NbCuSi2 (P4/nmm) / DFT-r2SCAN / interband part of Im ε(ω) at a photon energy of 0.5 eV 10 / interband part of Im ε(ω) at a photon energy of 0.75 eV 19 / interband part of Im ε(ω) at a photon energy of 1 eV 26 / interband part of Im ε(ω) at a photon energy of 1.25 eV 24 / interband part of Im ε(ω) at a photon energy of 1.5 eV 19 / interband part of Im ε(ω) at a photon energy of 2 eV 27
Mn3ScB2 (P6/mmm) / DFT-r2SCAN / ⟨V_Bader⟩(Sc) 10.9 Å^3 / ⟨V_Bader⟩(Mn) 12.1 Å^3 / ⟨V_Bader⟩(B) 10.6 Å^3
ZnMgKBr5 (C2/c) / r2SCAN+rVV10 / electric field gradient V_zz at K 1.77 ×10²¹ V/m² / EFG asymmetry (K) 0.08 / absolute value of the nuclear quadrupole coupling constant of potassium 2.58 MHz / highest-frequency K NQR line 1.29 MHz / electric field gradient V_zz at Mg -1.31 ×10²¹ V/m² / EFG asymmetry (Mg) 0.49
Co4ErB4 (P42/nmc) / DFT-r2SCAN / ρλ product along the least favorable axis 54.3 ×10⁻¹⁶ Ω m²
AcLuSe2 (R-3m) / r2SCAN+rVV10 / average volume per atom 26 Å^3/atom
TmRh3B (Pm-3m) / DFT-r2SCAN (remark: 4f levels left out) / calculated band gap E_g 0.0 eV
NiCo3Hf2 (R-3m) / DFT-r2SCAN / electric field gradient V_zz at Hf -2.85 ×10²¹ V/m² / EFG asymmetry (Hf) 0.00 / absolute value of the nuclear quadrupole coupling constant of hafnium 233 MHz / highest-frequency Hf NQR line 49.9 MHz / electric field gradient V_zz at Co 2.44 ×10²¹ V/m² / EFG asymmetry (Co) 0.43
AuAg2Ba8 (C2/m) / DFT-r2SCAN / ρλ product along the least favorable axis 89.2 ×10⁻¹⁶ Ω m² / current spin polarisation P -18 %
Rh2CoRb3S6 (C2/m) / r2SCAN shifted to the HSE06 gap / refractive index in the long-wavelength limit 2.80 / high-frequency dielectric constant 7.83 / index of refraction n for 589 nm light 3.21 / double refraction at long wavelengths 0.535 / optical birefringence at 589 nm 0.791 / energy at which direct absorption first reaches 1 per micrometre 2.44 eV
Mg2LaGe2 (I4/mmm) / DFT-r2SCAN / Fermi-level density of states 0.44 per eV per atom
PbRu4Sc5 (P4/mmm) / DFT-r2SCAN / DOS at the Fermi level (SOC included) 0.43 per eV per atom
Al3IrZr3Si2 (P-62m) / DFT-r2SCAN / electric field gradient V_zz at Zr 4.34 ×10²¹ V/m² / EFG asymmetry (Zr) 0.49 / absolute value of the nuclear quadrupole coupling constant of zirconium 18.5 MHz / highest-frequency Zr NQR line 5.31 MHz / electric field gradient V_zz at Al -2.20 ×10²¹ V/m² / EFG asymmetry (Al) 0.60
Pd9Sc2Ba (R-3m) / DFT-r2SCAN / bandwidth of hyperbolic dispersion 0.00 eV / mean imaginary part of the interband dielectric function from 800 to 2500 nm 39
Rh2FeSe4 (C2/m) / DFT-r2SCAN / shear elastic modulus 36.9 GPa / elastic modulus (E) 95.9 GPa / Poisson's coefficient ν 0.30 / D_calc 7.18 g/cm^3 / bulk modulus of elasticity 76.4 GPa / universal anisotropy factor A_U 0.96
NiY8Te4Se3 (R-3m) / DFT-HSE06 / calculated band gap with SOC 0.00 eV
C12H14BrCuN2 (P-1) / r2SCAN with spin–orbit coupling / SOC-induced valence-band spin splitting 0.00 meV / k-linear spin-splitting coefficient of the valence band 0.00 eV Å / SOC-induced conduction-band spin splitting 0.00 meV / conduction-band spin-splitting constant α 0.00 eV Å